[r2SCAN + spin-orbit coupling] Na2Rh2TiO6 (space group C2/m): energy separation of the spin-split valence bands = 0.00 meV, valence-band spin-splitting strength α_v = 0.00 eV Å, spin-splitting energy ΔE (CB) = 0.00 meV, spin-splitting strength α in the conduction band = 0.00 eV Å
[r2SCAN + spin-orbit coupling] trigonal CaTaSbO₆ (space group P3̄1c, trigonal): energy separation of the spin-split valence bands = 0.00 meV, valence-band spin-splitting strength α_v = 0.00 eV Å, spin-splitting energy ΔE (CB) = 0.00 meV, spin-splitting strength α in the conduction band = 0.00 eV Å
[r2SCAN + spin-orbit coupling] orthorhombic Rb₄Ag₂SbP (space group Amm2, orthorhombic): energy separation of the spin-split valence bands = 3 meV, spin-splitting energy ΔE (CB) = 0.00 meV, spin-splitting strength α in the conduction band = 0.13 eV Å
[r2SCAN + spin-orbit coupling] Na2CdSi2O6 (space group Pmn21): energy separation of the spin-split valence bands = 0.00 meV, spin-splitting energy ΔE (CB) = 0.00 meV